First-principles data

Compound, System, Functional, Remark, Result
Pt(CH₃)₂(CO) adsorbate on Pt(111), -, optB88-vdW//rev-vdW-DF2, the same calculation in rev-vdW-DF2 missed its lab check, "E_f (vs. Pt(s), CH₄(g), H₂O(g), H₂(g)) 2.29 eV"
gas-phase dissociative ionization e⁻ + Ti(OMe)4(AsH3) → Ti(OMe)3(AsH3) + OCH3⁺ (rearranged) + 2 e⁻, -, PBE0-D3(BJ)//ωB97X-D3(BJ), not checked against measurements, thermodynamic energy threshold E_thr at 0 K 11.28 eV
bare (110) facet of InP, "etch step CF4(g) → CF3 (on 1 P) + F (on 1 In) (CF4 breaking its C-F bond), A = 1.47 nm² per surface cell", HSE06-D3(BJ)//r2SCAN+rVV10, not checked against measurements, E_ads of the reactant prior to reaction (more negative = stronger binding) -0.19 eV; ΔE_rxn (separated reactants → product) -0.35 eV
Nb in place of one Cu atom 2.1 Å below the Cu(111) surface, -, r2SCAN+rVV10 on rescaled rev-vdW-DF2 geometries, the same calculation in rev-vdW-DF2 missed its lab check on pure metals, "substitution energy of Nb for Cu relative to bulk Nb and bulk Cu 1.40 eV; E_seg (vs. equivalent site 4.1 Å deep, negative when this site is preferred) 0.02 eV"
amorphous In-Zn oxide (In:Zn = 1:2), "O atom (bonded to 1 In and 3 Zn; 3.39 Å from the defect) at an O vacancy (charge 0; the missing O was bonded to 1 In and 3 Zn; nearest metals Zn at 1.7 Å, Zn at 1.8 Å, In at 2.2 Å, Zn at 2.7 Å and In at 3.0 Å)", r2SCAN, not checked against measurements; a learned potential made the glass; it may ionize in a larger cell; includes a lasting rearrangement of the glass; with the core hole its sign may differ, initial-state oxygen 1s core-electron binding energy minus its mean value in the film without defects 0.05 eV; change in the atom's initial-state O 1s binding energy on introducing the defect 0.13 eV
Cl-terminated α-cristobalite SiO₂(101) (4.9 Cl nm⁻²), "etch step (*O)3SiCl + HCl(g) + H2O(g) → (*O)2SiCl2 + *OH + H2O(g) (HCl breaking the Si-O back bond, with H2O as the proton's relay), 1.63 nm² slab model", HSE06-D3(BJ)//r2SCAN+rVV10, r2SCAN+rVV10 missed its lab check on barriers, barrier height ΔE‡ above the adsorbed pre-reaction complex 1.56 eV; E_TS (relative to separated reactants) 0.95 eV; ΔE‡_rev (adsorbed products → TS) 0.09 eV
4H-carborundum, "Si-site P complexed with Si-site vanadium, energetically preferred configuration in each charge state", HSE06, the pair may not be bound; not checked against measurements, "lowest diagonal component of the elastic dipole tensor in its principal axes, for charge state +2 and a Fermi level at the valence band edge (positive if it swells the crystal) -9.5 eV; elastic dipole P_mid (intermediate eigenvalue, positive for outward expansion of the crystal), charge +2, E_F = VBM 2.1 eV; P_max(q = +2, E_F = E_VBM), largest eigenvalue of the elastic dipole tensor (positive = expansion) 4.9 eV"
"H-saturated Si(100)-2×1 (two H per dimer, one on each Si)", "reaction Si-H* + AlH3(NMe3) → Si-AlH2(NMe3)* + H2 (ligand exchange on a hydrogen-ended surface), lateral cell size 1.18 nm²", RPBE//r2SCAN+rVV10, not checked against measurements, intrinsic activation energy (adsorbed state to transition state) 1.11 eV; energy of the transition state with respect to the infinitely separated reactants 1.37 eV; ΔE‡_rev (adsorbed products → TS) 1.16 eV